DFT results

With r2SCAN+U, we obtain for monoclinic MgCoP₄O₁₂ in C2/c (calculated at 300 K) a median mean free path Λ of thermal energy carriers of 21 nm and a median lifetime of heat-carrying phonons of 5.7 ps.
With r2SCAN + spin-orbit coupling, we obtain for tetragonal HfFe₄B₂ in P4₂/mnm a local orbital moment on Hf for spin quantisation along the c axis of -0.021 Bohr magnetons, a local orbital moment on B for spin quantisation along the c axis of -0.004 Bohr magnetons, an orbital moment of Hf for a-axis magnetisation of -0.024 Bohr magnetons and an orbital moment of B for a-axis magnetisation of -0.004 Bohr magnetons.
Calculations on rhombohedral Y₃MgNi₁₄ in R3m with r2SCAN + spin-orbit coupling yield a magnetocrystalline anisotropy energy per unit volume of -0.047 MJ/m³ and a magnetic anisotropy ΔE of -0.0051 meV per magnetic atom.
Calculations on La on the Nb site in monoclinic Ba₂LaNbO₆ in C2/m (at the defect's most favorable μ limit) with r2SCAN with HSE06 band edges (remark: further charges may be stable) yield a formation energy (charge -1, Fermi level at VBM) of 4.29 eV and a formation energy (charge -2, Fermi level at VBM) of 5.55 eV.
With r2SCAN, we obtain for orthorhombic Sr₄In₃Si in Pmm2 an EFG Vzz (Si) of 2.72 ×10²¹ V/m² and a ηQ(Si) of 0.88.
With r2SCAN+rVV10, we obtain for Ba6RhN in C2/m a g(EF) of 0.54 per eV per atom.
Calculations on AgSn2SeS3 in R-3m with r2SCAN+rVV10 yield a second-order elastic constant C33 of 32.0 GPa.
With r2SCAN + spin-orbit coupling, we obtain for holes in the valence band of triclinic CsS₃ in P1̄ a peak τ-scaled power factor σS²/τ at 900 K of 7.4 ×10¹⁰ W/(m K² s).
With r2SCAN + spin-orbit coupling, we obtain for tetragonal CuCoMnO₄ in P4₁22 a local orbital moment on Mn for spin quantisation along the c axis of -0.011 Bohr magnetons and an orbital moment of Mn for a-axis magnetisation of -0.011 Bohr magnetons.
Calculations on hexagonal Y₂TaIr₃ in P6₃/mmc with r2SCAN yield an EFG Vzz (Ir) of 16.0 ×10²¹ V/m², a ηQ(Ir) of 0.67, a size of the Ir NMR quadrupolar coupling CQ of 315 MHz and a highest-frequency Ir NQR line of 169 MHz.
Calculations on a-SiO₂ with a Nb₃Cr overlayer with r2SCAN (remark: a learned potential made the glass) yield an unrelaxed W_sep of 2.246 J m⁻².
Calculations on orthorhombic La₅Ge₆ in Cmmm with r2SCAN yield a worst-axis resistivity scaling figure of merit ρ0 × λ of 82.5 ×10⁻¹⁶ Ω m².